According to DFT (PBE), O6 Sc2 Sr1 Zr1 (No. 155) has a computed smallest direct gap of 3.109 eV.
At the DFT (PBE) level, ZnSiSb2 (R3m) shows a lattice constant a of 4.330 Å, a lattice constant c of 21.03 Å, a density of 4.917 g/cm³ and a mean distance to the nearest neighbour of 2.608 Å.
At the DFT (PBEsol) level, a sheet of Ga4Se3S (remark: doubtful) shows an ionization energy of 5.88 eV.
At the DFT (r2SCAN) level, a sheet of In2TeSe (+2.25% biaxial strain in its plane) shows an energy relative to the unstrained cell of 7.530 meV/atom and a mean in-plane stress, positive in tension of 1.342 N/m.